Calculated properties

According to r²SCAN+rVV10, tetragonal (P42/nmc) HfO2 with Si on 12.5% of the cation sites, the dopants occupying adjacent cation planes in turn, normal to the b axis of the polar phase (stress-free, Hf28Si4O64 cell) has a mean Bader charge of Si of 3.31 e, a mean Bader charge of Hf of 2.75 e and a mean Bader charge of O of -1.41 e.
At the r²SCAN+rVV10 level, monoclinic (P21/c) HfO2 with Si on 3.12% of the cation sites (stress-free, one quasi-random Hf31SiO64 cell) shows a mean Bader charge of Si of 3.28 e, a mean Bader charge of Hf of 2.72 e and a mean Bader charge of O of -1.37 e.